Simulation summary

Compound & Space group & Method & Remark & B0 [GPa] \\
\hline
Ga2AlAs3 & C2221 & PET-OMat-S (machine-learned potential) & - & 62 \\
ZrTaSnTe6 & #156 & rVV10 & - & 29 \\
CaWSeO3 & #1 & DFT (PBEsol) & - & 60 \\
LaFe2Al & #166 & HSE06 hybrid DFT & doubtful & 60 \\
digallium pentatelluride & #36 & PET-OMat-S+D3(BJ) (machine-learned potential) & - & 22 \\
Sb2GeO5 & #36 & DFT (PBEsol) & - & 63 \\
SnZr2S3Se3 & #156 & rVV10 & - & 36 \\
Sc2Br4ICl & #8 & PET-OMat-S+D3(BJ) (machine-learned potential) & - & 15 \\
Sn4SSe2Te & #10 & DFT-LDA & - & 57 \\
TaTiMo3 & #107 & DFT (PBEsol) & - & 224 \\
In3Ga2AlAs6 & #21 & PET-OMAD-S (machine-learned potential) & - & 59 \\
SrPbF4 & R-3m & DFT (PBEsol) & - & 75 \\